Calculated properties

DFT-HSE06 run on Y-substituted m-phase Hf0.5Zr0.5O2 (P21/c) with an Y cation fraction of 12.5% and a compensating O-vacancy fraction of 3.12%, cell and ions relaxed to zero stress, single Hf14Zr14Y4O62 SQS cell (remark: not checked against measurements) finished: direction-averaged optical permittivity = 4.25
r2SCAN ΔSCF on r2SCAN+rVV10 geometries run on adsorbate-free Cu (111) facet, C atom (in C2H6N; bonded to 3 H and N; one of 2 alike) of the adsorbed product of the step Ti(NMe2)4 → Ti(NMe2)3* + NMe2*, θ = 1.14 nm⁻² (remark: not checked against measurements; the product may have lower forms) finished: C 1s BE shift vs. C bonded to 3 H and N in Ti(NMe2)4(g) (adsorbate-free surface WF added) = -0.88 eV, initial-state part of the C 1s shift (relative to C bonded to 3 H and N in gaseous Ti(NMe2)4, after adding the adsorbate-free surface's work function) = 1.35 eV, final-state (screening) part of the C 1s shift (relative to C bonded to 3 H and N in gaseous Ti(NMe2)4, after adding the adsorbate-free surface's work function) = -2.23 eV
scalar-relativistic PBE0 run on pair of neutral Ti and Sb atoms in vacuum, lowest electronic state found, head-on collision, vs. center-of-mass energy (remark: not checked against measurements) finished: distance of closest approach at 1000 eV = 0.608 Å, distance of closest approach at 3000 eV = 0.4227 Å
scalar-relativistic MP2 run on an isolated pair of neutral Cr and Ru atoms, lowest electronic state found, head-on collision, by centre-of-mass energy (remark: not checked against measurements) finished: distance of closest approach at 100 eV = 0.993 Å, distance of closest approach at 300 eV = 0.796 Å, distance of closest approach at 1000 eV = 0.595 Å, distance of closest approach at 3000 eV = 0.4131 Å
optB88-vdW//rev-vdW-DF2 run on the reaction Al(CH3CH(CH2)CH3)(iPr-amd)* → Al(iPr-amd)* + CH3CH(CH2)CH3* on Al-terminated θ-CuAl2(001), iPr-amd: N,N'-diisopropylacetamidinate (remark: the same calculation in rev-vdW-DF2 missed its lab check; the saddle has no imaginary mode on a rigid slab) finished: activation energy from the adsorbed reactant = 0.95 eV
PBEsol on r2SCAN geometries run on cubic RuAl (space group Pm-3m), Ti substituting for Al at the (112) antiphase boundary, R = 1/2[11-1], after in-plane sliding away from the ideal structure (remark: not checked against measurements) finished: segregation energy at the site closest to the fault plane (negative = bound) = 0.014 eV
r2SCAN+rVV10 run on Gd-substituted anatase TiO2 with 2 Gd on the Ti sublattice and 1 vacancy on the O sublattice per 16 f.u., most stable of the configurations tested, unstressed, P1 space group (remark: not checked against measurements; the anatase cell is probably only metastable) finished: average length of the bonds to gadolinium = 2.246 Å, shortest Gd bond length = 2.120 Å, ECoN(Gd) = 5.7, largest deviation of Gd from its ideal lattice site = 0.10 Å, average length of the bonds to titanium = 1.928 Å, shortest Ti bond length = 1.738 Å
ωB97M-V//ωB97X-D3(BJ) run on gas-phase protolysis Ir(EtCp)(chd) + HI → Ir(chd)I + EtCpH, EtCpH: 1-ethylcyclopentadiene, chd: 1,3-cyclohexadiene (remark: this method missed its lab check on transition metals' reaction enthalpies) finished: reaction enthalpy ΔH_r (298 K) = 90.2 kJ mol⁻¹, Gibbs free energy of reaction at 100 °C and 1 bar = 70.3 kJ mol⁻¹, Gibbs free energy of reaction at 200 °C and 1 bar = 65.3 kJ mol⁻¹, Gibbs free energy of reaction at 300 °C and 1 bar = 60.6 kJ mol⁻¹, Gibbs free energy of reaction at 400 °C and 1 bar = 56.0 kJ mol⁻¹